Ta3Nb2W3 in Immm / r²SCAN / DOS at the Fermi level (SOC included): 0.86 per eV per atom / binding energy per atom relative to free atoms (SOC included): 7.29 eV per atom
monoclinic AlAu3Y in P2_1/m / r²SCAN / mean atomic volume: 19.4 Å³ per atom
Mn3Cr3V2O16 in P1 / r2SCAN+U / formation energy per atom: -2.03 eV per atom
orthorhombic C5H5ClN4 in Cmce / r2SCAN+rVV10 shifted to the HSE06 gap / E_onset (direct absorption, α = 1/μm): 3.96 eV / calculated energy difference ΔE (absorption onset minus band gap): 0.06 eV / E_onset (direct absorption, α = 10/μm): 5.00 eV / direct-transition absorption coefficient α(589 nm): 0.00 per μm / ideal solar cell efficiency for a 0.5 μm thick absorber with direct absorption only: 0.0 %